## orthorhombic Bi(SeO3)Cl in P212121, orthorhombic
r2SCAN shifted to the HSE06 gap results
real part of the refractive index for E ∥ a at 589 nm: 2.05
real part of the refractive index for E ∥ b at 589 nm: 2.15
refractive index at 589 nm for light polarized along c: 2.07

## Ac2SnBr8 in C2/m
r2SCAN+SOC results
hole-band spin splitting: 0.00 meV
k-linear spin-splitting coefficient of the valence band: 0.00 eV Å
spin splitting of the conduction band: 0.00 meV
k-linear conduction-band spin-splitting coefficient: 0.00 eV Å

## hexagonal SrHfZn4 in P6/mmm, hexagonal
r2SCAN meta-GGA results
average interband contribution to Im(ε) in the 800–2500 nm range: 19

## monoclinic CaAgAu in C2/m, monoclinic
r2SCAN meta-GGA results
formation energy: -0.55 eV per atom

## rhombohedral Zr4P3S in R-3m, rhombohedral
r2SCAN meta-GGA results
shear modulus G: 74.8 GPa
tensile modulus: 188 GPa
Poisson ratio: 0.26
density ρ: 5.48 g cm⁻³
bulk modulus (K): 130 GPa
universal anisotropy factor A_U: 1.1

## orthorhombic LaGa3Ge in Cmcm, orthorhombic
r2SCAN meta-GGA results
DOS at the Fermi level: 0.36 per eV per atom

## Y2RuCu in P4/mmm
r2SCAN meta-GGA results
450 nm reflectance: 49 %
550 nm reflectance: 57 %
633 nm reflectance: 56 %
650 nm reflectance: 56 %

## wurtzite-stannite Ag2HgSnS4
GW (G0W0 from r2SCAN) results
quasiparticle renormalization factor Z at the VBM: 0.71
quasiparticle weight at the conduction band minimum: 0.75